DFT results

formula  symmetry  system  functional  remark  emission peak if radiative (hole capture at charge -2) [eV]
TiZrPb2O6  #160  Zn dopant on a Pb site, 3a site, CN = 9 (O), d_avg = 2.77 Å  r2SCAN with HSE06 band edges  may be too deep; the carriers may be the host's own; a charge may not be stable; such peaks were too low in GaN  1.73